Simulation summary

With r2SCAN, we obtain for AlLaCaO4 (Cmcm) a heat of formation of -3.47 eV atom⁻¹.
Calculations on SnPb3O8 (Immm) (temperature: 300, mass of: Sn, mass: 72.6) with Boltzmann equation in r2SCAN, with Sn's mass set to 72.6 (remark: without scattering by electrons) yield a b-axis lattice thermal conductivity at 300 K (BTE, r2SCAN) with the atomic mass of one element changed of 12.70 W m⁻¹ K⁻¹ and a lattice thermal conductivity along the c axis at 300 K (BTE, r2SCAN, one element's mass modified) of 10.76 W m⁻¹ K⁻¹.
With r2SCAN, we obtain for Zr4HfO (C2/c) a net magnetization of 0.00 μB per atom.
Calculations on Zr8O2N3 (R-3m) with r2SCAN yield a net magnetization of 0.00 μB per atom.
With r2SCAN, we obtain for CrHgTeO6 (C2/c) a mass density of 6.76 g/cm³, a ΔE vs. competing phases of 12 meV/atom and an E_coh of 3.86 eV atom⁻¹.
With HSE06, we obtain for Zn3In2Te6 (R3) a heat of formation of -0.53 eV atom⁻¹.
With r2SCAN, we obtain for Ti3O(PO4)3 (P21/m) a mass density of 2.99 g/cm³, a ΔE vs. competing phases of 37 meV/atom and an E_coh of 6.01 eV atom⁻¹.
Calculations on HgIn4Te3 (P2/c) with r2SCAN yield a K0 of 35 GPa.
Calculations on lithium magnesium germanate (Li2MgGeO4) (Pc) with AMSET without the carriers' screening of phonons (r2SCAN's bands fitted to HSE06's, with spin-orbit coupling) yield a μh (AMSET, 900 K) of 0.0 cm²/(V s), a p-type PF_max (AMSET, 900 K) of 1.1 μW/(cm K²), a Seebeck coefficient calculated with AMSET at 900 K and a hole concentration of 10¹⁹ cm⁻³ of 621 uV/K, a peak p-type ZT at 900 K with an assumed lattice thermal conductivity of 0.09, an AMSET hole mobility along the second-best axis at 900 K of 0.0 cm²/(V s) and a polar optical phonon scattering rate of holes in the pure crystal at 900 K of 783.6 per ps.
Calculations on the (0001) face of In2Bi4S9 (P-3c1) with r2SCAN+rVV10 yield a surface energy σ of 0.37 J/m^2.
With r2SCAN, we obtain for barium tritelluride (BaTe3) (P-421m) a mass density of 5.96 g/cm³, a ΔE vs. competing phases of 6 meV/atom and an E_coh of 3.28 eV atom⁻¹.
With HSE06, we obtain for LiLa4AlO8 (Cmmm) a calculated VBM–CBM gap of 3.72 eV.
With HSE06, we obtain for lanthanum magnesium titanate (La2MgTiO6) (P21/c) a calculated direct band gap of 4.95 eV.
Calculations on ordered ZnSn0.5Si0.5As2 (I-4) with r2SCAN yield a mass density of 5.14 g/cm³, a ΔE vs. competing phases of 7 meV/atom and an E_coh of 3.06 eV atom⁻¹.
Calculations on the (100) face of W2O3I4 (C2/m) with r2SCAN+D4 yield a work function of 5.06 eV.
Calculations on Mg(OH)F (Pnma) with r2SCAN+rVV10 yield a mass density of 2.85 g/cm³, a ΔE vs. competing phases of -5 meV/atom and an E_coh of 4.63 eV atom⁻¹. When Mg(OH)F (phase not stated) is measured, the density is 2.743 g/cm³ (X-ray density, X-ray cell volume).
Calculations on ScSbTe3 (Pnma) with r2SCAN+D4 yield a shear elastic modulus of 14 GPa and an elastic modulus (E) of 36 GPa.
With r2SCAN, for the best-conducting or the mean polarisation, we obtain for Hf4SiN3 (P63/mmc) (remark: above a zero of ε1 at 1.04 eV that is too damped to count) a ħω_p of the lowest plasmon (most conductive polarisation or polarisation average) of 18.74 eV.
With phonons alone in r2SCAN, at 300 K, we obtain for ZnPdDy (P-62m) an electron λ_mfp (300 K, r2SCAN) of 3.3 nm.
With r2SCAN, we obtain for Sr3Ge2O7 (I4/mmm) a heat of formation of -2.58 eV atom⁻¹.
Calculations on CrCaTeO6 (Cc) with r2SCAN+U yield a mass density of 4.65 g/cm³ and a ΔE vs. competing phases of 20 meV/atom.
Calculations on the (10-12) face of Ti4PN3 (P63/mmc) with r2SCAN yield a work function of 3.32 eV.
With HSE06, we obtain for Al2MgTe2S2 (R-3m) a calculated VBM–CBM gap of 3.06 eV.
Calculations on W4Ca7O19 (C2/m) with r2SCANh, of the electrons alone, at long wavelengths yield an optical anisotropy Δn of 0.076 and a refractive index (RI) of 2.048.